Computed values

Calculations on La2MnNiGe4 [Amm2] with r2SCAN yield a shear modulus of elasticity of 39.7 GPa, an E-modulus of 103 GPa, a Poisson coefficient of 0.30, a density ρ of 6.96 g/cm³, a B of 84.5 GPa and an elastic anisotropy index Aᵁ of 0.41.
Calculations on Nb2AuSn [I4/mmm] with r2SCAN yield a shear modulus of elasticity of 59.4 GPa, an E-modulus of 160 GPa, a Poisson coefficient of 0.34, a density ρ of 11.4 g/cm³, a B of 172 GPa and an elastic anisotropy index Aᵁ of 4.4.
With r2SCAN+U, we obtain for CsMnGa2(PO4)3·2H2O [C2/c] a shear modulus of elasticity of 34.4 GPa, an E-modulus of 90.0 GPa, a Poisson coefficient of 0.31, a density ρ of 3.64 g/cm³, a B of 76.6 GPa and an elastic anisotropy index Aᵁ of 0.39.
Calculations on AgAu5Al2 [Immm] with r2SCAN yield a shear modulus of elasticity of 22.9 GPa, an E-modulus of 64.6 GPa, a Poisson coefficient of 0.41, a density ρ of 13.9 g/cm³, a B of 106 GPa and an elastic anisotropy index Aᵁ of 0.99.